DFT results

According to DFT-r2SCAN, the Pd-Cu-Au compound PdCuAu4 (space group C2/m) has a formation energy of 0.0 eV per atom.

At the r²SCAN+rVV10 shifted to the HSE06 gap level, RbInI4 (rubidium indium iodide) (space group R3c) shows a refractive index at 589 nm (across c) of 2.05 and a refractive index at 589 nm (along c) of 2.03.

According to r²SCAN+rVV10, HPaSTe (space group R3m) has a volume of 22 Å³ per atom.

According to DFT-HSE06, Tl4Mg3Cl10 (space group I4/mmm) has a computed band gap of 5.1 eV.

At the DFT-r2SCAN level, Sr2HfNbO6 (strontium hafnium niobium oxide) (space group C2/m) shows a largest spin moment within a sphere of 0.26 μB.

According to DFT-r2SCAN, PbY6O12 (lead yttrium oxide) (space group P-1) has a formation energy of -3.2 eV per atom.

At the DFT-r2SCAN level, the Nb-V-Ru compound Nb6VRu5 (space group Cmmm) shows a mean interband ε2 from 800 to 2500 nm of 55.

At the DFT-r2SCAN level, Ti3AuN (titanium gold nitride) (space group Cmcm) shows a width of hyperbolic range of 0.00 eV and a mean interband ε2 from 800 to 2500 nm of 35.

According to DFT-r2SCAN, Sc4Si2C (space group C2/m) has an electrons per atom (filled shells, Sc 3d) of 1.9, a band centre from the Fermi level (filled shells, Sc 3d) of -2.05 eV, an electrons per atom (filled shells, Si 3p) of 3.2, a band centre from the Fermi level (filled shells, Si 3p) of -2.88 eV, an electrons per atom (filled shells, C 2p) of 3.5 and a band centre from the Fermi level (filled shells, C 2p) of -2.50 eV.

At the DFT-r2SCAN level, Pd5Ge (space group Cmmm) shows an interband ε2 (3 eV) of 12 and an interband ε2 (5 eV) of 5.9.

At the r²SCAN+rVV10 level, C18H10Cl6N4 (space group C2/c) shows an energy above hull of 277 meV/atom, a cohesive energy of 5.02 eV/atom and a density of 1.75 g/cm³.

According to r²SCAN+rVV10, Ni2InTe3 (nickel indium telluride) (space group P-3m1) has an interband ε2 (0.5 eV) of 51, an interband ε2 (0.75 eV) of 54, an interband ε2 (1 eV) of 42, an interband ε2 (1.25 eV) of 33, an interband ε2 (1.5 eV) of 28 and an interband ε2 (2 eV) of 20.

At the DFT-r2SCAN level, the Co-Sn compound Co2Sn3 (space group P6_3/mmc) shows a net magnetic moment of 0.0 μB per atom.

At the DFT-r2SCAN level, Ag4SnSe5 (silver tin selenide) (space group I4/m) shows a nearest neighbours (Ag–Se) of 2.68 Å and a nearest neighbours (Sn–Se) of 2.68 Å.

According to DFT-r2SCAN, Pt2AlSi (platinum aluminum silicide) (space group P2_1/m) has a mean Bader charge (Pt) of -1.62 e, a mean Bader charge (Al) of 2.02 e and a mean Bader charge (Si) of 1.23 e.

According to DFT-r2SCAN, CN2OSr2 (space group R-3m) has a computed least direct gap slope with log volume of 1.00 eV and a hydrostatic bulk modulus of 73.5 GPa.

According to DFT-r2SCAN, YPdP (space group P63/mmc) has a reflectance (450 nm) of 40 %, a reflectance (550 nm) of 47 %, a reflectance (633 nm) of 46 % and a reflectance (650 nm) of 47 %.

At the DFT-r2SCAN level, LiBaCu2P2 (space group P-3m1) shows an absorption of a small sphere in water (400 to 700 nm) of 14 μm²/μm³ and an absorption of a small sphere in water (700 to 1350 nm) of 14 μm²/μm³.

At the DFT-r2SCAN level, the La-Ir-Pt compound La8Ir3Pt2 (space group P-1) shows a volume of 31 Å³ per atom.

At the r²SCAN+U level, ordered Ga0.5Al0.5VO3 (space group R3) shows a gap slope with pressure of -2.9 meV/GPa, a computed gap slope with log volume of 0.65 eV, a computed least direct gap slope with log volume of 0.48 eV, a log moment slope with log volume of 0.10 and a hydrostatic bulk modulus of 228 GPa.

According to DFT-r2SCAN, BaSb2Xe5F22 (space group Fmmm) has a volume of 19 Å³ per atom.

According to DFT-r2SCAN, SSc4Se2Si (space group P2/m) has a mean Bader charge (Sc) of 1.62 e, a mean Bader charge (Si) of -1.99 e, a mean Bader charge (Se) of -1.44 e and a mean Bader charge (S) of -1.60 e.

According to DFT-r2SCAN, VCrPt2 (space group P4/mmm) has a net magnetic moment of 0.3 μB per atom.

At the DFT-r2SCAN level, VRuRhGe (vanadium ruthenium rhodium germanide) (space group I-4m2) shows a mean Bader basin volume (V) of 9.3 Å³, a mean Bader basin volume (Ru) of 16.0 Å³, a mean Bader basin volume (Rh) of 15.8 Å³ and a mean Bader basin volume (Ge) of 13.2 Å³.